Computed values

| Compound | Space group | Case | measured | Functional | Remark | Result |
|---|---|---|---|---|---|---|
| orthorhombic Ga2Al2P3Sb | Amm2 | - | - | DFT (PBEsol) | - | lowest optical phonon at the zone centre (negative if imaginary) 47.77 cm⁻¹; mean lattice thermal conductivity at 300 K 22.08 W/(m K); mean lattice thermal conductivity at 300 K with a single isotope of each element 22.56 W/(m K) |
| tetragonal Rh5Ir | P4/mmm | - | - | DFT (r2SCAN) | - | density of states within about 0.2 eV of the Fermi level 1.165 states/eV per atom; Drude plasma energy (mean over directions) 9.228 eV; Drude plasma energy (in the basal plane) 9.437 eV; Drude plasma energy (along c) 8.797 eV; resistivity times mean free path, ρλ (mean over directions) 3.800 10⁻¹⁶ Ω m²; resistivity times mean free path, ρλ (in the basal plane) 3.619 10⁻¹⁶ Ω m² |
| trigonal MgCdZn4O6 | P3m1 | - | - | PET-OMAD-S (machine-learned potential) | - | shear modulus (Hill average) 33.91 GPa; Young's modulus (Hill average) 93.55 GPa; elastic constant C11 175.9 GPa; elastic constant C12 108.0 GPa; elastic constant C13 99.39 GPa; elastic constant C33 201.0 GPa |
| rhombohedral NaRuF6 | R-3 | +1% biaxial strain in (0001), no Poisson relaxation | - | MS1 | - | largest spin moment on one atom 2.170 μB; energy relative to the unstrained cell -0.525 meV/atom; mean in-plane stress, positive in tension 0.128 GPa |
| tetragonal Sr2CaGeO | P4/mmm | - | - | MACE-MPA-0 (machine-learned potential) | - | highest zone-centre vibration of the computed cell 339.9 cm⁻¹ |
| trigonal GaAl3N2As2 | P3m1 | - | - | DFT (r2SCAN) | - | density of states within about 0.2 eV of the Fermi level 0.098 states/eV per atom |
| tetragonal VNi | P4/nmm | - | - | DFT (r2SCAN) | - | density of states within about 0.4 eV of the Fermi level 0.867 states/eV per atom; highest zone-centre vibration of the computed cell 320.1 cm⁻¹ |
| tetragonal RuPt2Li | P4/mmm | - | - | PET-OMAD-S (machine-learned potential) | - | bulk modulus 128 GPa |
| orthorhombic RhPt2Zn | Cmmm | (001) plane strained biaxially by -1.5% | - | r2SCAN+SOC | doubtful | energy relative to the unstrained cell 9.136 meV/atom |
| trigonal Pb2SrS3 | P-3m1 | - | - | PET-OMAD-S (machine-learned potential) | - | shear modulus (Hill average) 27.69 GPa; Young's modulus (Hill average) 70.73 GPa; elastic constant C11 87.80 GPa; elastic constant C12 28.99 GPa; elastic constant C13 41.95 GPa; elastic constant C33 74.54 GPa |
| trigonal ZrW2O8 | P-3m1 | - | - | rVV10 | doubtful: it relaxed to a cell whose proportions differ from the given one's by over 8% | electron effective mass 0.82 m_e |
| orthorhombic CdHg4Se4Te | Imm2 | - | - | PET-OMat-S (machine-learned potential) | - | bulk modulus 40 GPa |
| wurtzite CdSe | P63mc | -1% biaxial strain in the (10-10) plane | unstrained CdSe (α, P63mc): band gap = 1.74 eV (298 K) | B1WC | - | calculated smallest direct gap 1.453 eV |
| orthorhombic CaO2 | Pna21 | (001) plane strained biaxially by -2% | - | r2SCAN+D3(BJ)-ATM | - | static dielectric constant 8.5 |
| monoclinic ZrSn2S4Se2 | Cm | - | - | MN15-L | - | hole mass (harmonic mean over directions) 0.463 m_e |
| orthorhombic CSi3 | Fmm2 | - | - | DFT (r2SCAN) | - | density 2.589 g/cm³; mean distance to the nearest neighbour 1.943 Å; lattice constant a 3.388 Å; lattice constant b 8.819 Å; lattice constant c 8.267 Å; mean distance from the C site to its 4 nearest neighbours 1.948 Å |
| tetragonal Hf2PdIn | P4/mmm | - | - | PET-OMat-S (machine-learned potential) | - | lowest optical phonon at the zone centre (negative if imaginary) 77.24 cm⁻¹ |
| tetragonal BaNbNiAs2 | I-4m2 | - | - | DFT (r2SCAN) | - | calculated band gap 0.00 eV |
| monoclinic MgCd3HgSeTe4 | Cm | - | - | hybrid DFT (HSE06) | - | volume 33.7 Å³/atom |
| hexagonal Li5Pt | P-62m | - | - | DFT (r2SCAN) | - | volume 15.2 Å³/atom |
| SrCaMgS3 | C2/c | - | - | DFT (r2SCAN) | without LO-TO splitting | highest zone-center phonon 298 cm-1 |
| orthorhombic RhGeO4 | Cmmm | +2% strain along [010], no Poisson relaxation | - | DFT (LDA) | without LO-TO splitting | highest zone-center phonon 775 cm-1 |
| hexagonal EuIr3B2 | P6/mmm | - | - | hybrid DFT (HSE06) | - | bulk modulus 246 GPa |
| monoclinic ordered Sr0.2Ca0.8O | C2/m | (001) plane strained biaxially by -1.6% | - | DFT (r2SCAN) | - | static dielectric constant 14.8 |
| tetragonal Na2HgSiS4 | I-42m | - | - | DFT (r2SCAN) | - | lowest optical phonon at the zone centre (negative if imaginary) 45.39 cm⁻¹ |
| tetragonal ordered In0.5Al0.5P | I-42d | (001) plane strained biaxially by -3% | - | DFT (LDA) | - | volume 21.6 Å³/atom |
| tetragonal ZrAuAg | I4mm | - | - | DFT (r2SCAN) | - | density 11.69 g/cm³; mean distance to the nearest neighbour 2.891 Å; lattice constant a 3.564 Å; lattice constant c 8.865 Å; mean distance from the Au site to its 10 nearest neighbours 2.921 Å |
| rhombohedral Sc3Bi2 | R-3m | - | - | PET-OMAD-S (machine-learned potential) | - | formation energy -0.53 eV/atom |
| ScRhCoCd | Imm2 | - | - | DFT (PBEsol) | - | density 8.715 g/cm³; mean distance to the nearest neighbour 2.703 Å; mean distance from Co to its 8 nearest neighbours 2.703 Å |
| Y2SbSe | P4/mmm | - | - | DFT (r2SCAN) | - | volume 27.1 Å³/atom |
| tetragonal Na2MgSbH | P4/mmm | - | - | PET-MAD-S 1.6 (machine-learned potential) | - | volume 19.1 Å³/atom |
| trigonal Mg2HgZnSe4 | P3m1 | - | - | DFT (r2SCAN) | - | volume 26.2 Å³/atom |